Calculated properties

| compound | symmetry | method | volume [Å³/atom] |
|---|---|---|---|
| V2Sb | P4/nmm, tetragonal | r2SCAN | 18.5 |
| Hf14ZrNbO32 | P1, triclinic | r2SCAN | 11.5 |